Calculations on a Hf atom (in Cl3Hf; bonded to 3 Cl, and to 3 O of the surface) of the adsorbed product of the step HfCl4 → HfCl3* + Cl* on bare α-quartz SiO2(0001), closed by siloxane bridges (coverage 0.70 per nm²) with HSE06 ΔSCF on r2SCAN+rVV10 geometries (remark: not checked against measurements; the product may have lower forms; less sure for a transition metal in a compound) yield a core-level Hf 4f7/2 binding-energy shift (relative to Hf bonded to 4 Cl in gaseous HfCl4) of -1.19 eV.

With BEEF-vdW on rev-vdW-DF2 geometries, we obtain for an ordered monolayer of the thiol C7H8S (R-SH → RS* + ½ H2, R = benzyl) on bare (100) surface of TiN (surface density 3.74 molecules per nm², 1 in each cell) (remark: this kind of calculation missed its lab check; such changes were mostly too negative) a change in work function on coating of 1.03 eV.

Calculations on a single Ti atom adsorbed on Pd(111) with transition-state theory on r2SCAN+rVV10 with PBEsol's prefactor (remark: this method missed its lab check on barriers; the slab's magnetism may be an artefact; only a scale, as the barrier is under 3 kT) yield a rate per path of hopping in the easiest direction (400 °C) of 2.5e+11 s⁻¹.

Calculations on a Si dangling bond (backed by three Si) near the interface of HfSiO4 on Si(001) (0.6 Å into the Si from interface 1, the upper (001) face of Si against HfSiO4, total charge 0, reaction: Si-H + HF → Si-F + H2) with r2SCAN + harmonic transition-state theory (remark: one path at one site in one model; only H's modes are counted, with one too many at the saddle; no tunnelling; not checked against measurements) yield a kinetic isotope effect on the forward rate, hydrogen over deuterium (at 125 °C) of 1.7, a kinetic isotope effect on the forward rate, hydrogen over deuterium (at 400 °C) of 1.2, a kinetic isotope effect on the reverse rate, hydrogen over deuterium (at 125 °C) of 1.1 and a kinetic isotope effect on the reverse rate, hydrogen over deuterium (at 400 °C) of 1.1.

With r2SCAN+rVV10, we obtain for a surface Hf atom (bonded to 6 O; 1.6 Å below the adsorbate-free surface's top heavy atom) beside the adsorbed product of the step O-H* + (O)2Hf(NMe2)2* → (O)3Hf(NMe2)* + HNMe2 (earlier: Hf(NMe2)4 binds at O-H and loses NMe2 as HNMe2, then the grafted group loses NMe2 as HNMe2 to another O-H) on monoclinic HfO2(001) hydroxylated to 7.6 bridged OH groups/nm² (adsorbate coverage of 0.95 per nm²) (remark: the product may have lower forms) a shortest bond length Hf-O of 1.99 Å and a longest bond length Hf-O of 2.21 Å.

Calculations on vanadium in place of an tantalum atom in amorphous TaC (mean across local environments, one per site) with PBEsol on r2SCAN geometries (remark: not checked against measurements; a learned potential made the glass) yield a substitution energy (against bulk V and bulk Ta) of 0.49 eV.

Calculations on a wurtzite Al0.86B0.14N(0001) capacitor with N-terminated MoN(0001) electrodes under short-circuit boundary conditions (8 cation monolayers, alloy ordered with zigzag chains of the minor cation, misfit taken up by straining the NiAs-type MoN, atomically abrupt interfaces, no domain walls) with r2SCAN+rVV10 (remark: not checked against measurements; the electrode is strained by up to 6.4%; an electrode reconstructed; sensitive to spin) yield an out-of-plane electric field in the film (negative if it opposes the polarization) of -8.9 MV/cm.

Calculations on the dissociation of adsorbed SiH4 into adsorbed SiH3 and adsorbed H on the Si-terminated (011) surface of PtSi (b < a < c setting) precovered with 6.3 Cl per nm² (cell cross-section 1.58 nm^2) with optB88-vdW//rev-vdW-DF2 (remark: the same calculation in rev-vdW-DF2 missed its lab check on clean surfaces' barriers; the surface itself rearranges; it binds differently on the clean surface) yield an energy of the transition state less that on the clean surface, both relative to the gas of 0.03 eV.

With r2SCAN+rVV10, we obtain for layered hexagonal GaN co-doped with 12.5 cat% Be and 12.5 cat% Sn, held flat (σ = 0, single SQS configuration, Ga36Be6Sn6N48) an effective coordination number of N of 3.3 and a mean bond length of N of 1.909 Å.

Calculations on the recoil ejection of N from the surface of clean (100) surface of VN (nitrogen at a depth of 0.09 Å from the slab's highest atom, attached through 5 N–V bonds, recoiling perpendicularly outward, 0 K, 0.67 nm² cell) with r2SCAN molecular dynamics (remark: not checked against measurements; r2SCAN probably overstates the slab's magnetism) yield an outward kinetic energy left to the N once it has escaped (estimated after a recoil of 8.088 eV) of 0.21 eV and an outward kinetic energy left to the N once it has escaped (estimated after a recoil of 10.37 eV) of 2.74 eV.

With LAK on r2SCAN geometries, we obtain for an O atom (of a hydroxyl; neighbours In at 2.12 Å (which has 6 O), In at 2.18 Å (6 O); H at 1.007 Å; 1.01 Å from the defect) at interstitial H (charge -1; as a hydroxyl; nearest metals In at 2.5 Å, In at 2.7 Å, In at 2.8 Å, In at 2.8 Å and In at 3.1 Å) in amorphous In-Zn oxide (In:Zn = 1:1) (remark: such values missed their lab check; a learned potential made the glass; it may ionize in a larger cell; metals trap two of the electrons, and in HSE06 such forms are almost never as stable as charge +1) a quadrupole coupling C_Q of ¹⁷O of 5.05 MHz and a field-gradient asymmetry η of 0.60.

Calculations on a freestanding 1.76 nm thick membrane with (101) surface orientation, made of ditantalum silicide (I4/mcm) (27 atomic layers, Ta termination top and bottom, bulk-truncated d_12(Ta–Si) = 0.34 Å) with r2SCAN meta-GGA yield a density of states at the Fermi level of 0.624 states/(eV atom).